First-principles data

We ran HSE06 on MgHAsO4 [P2/c] and found that its computed direct band gap is 5.32 eV.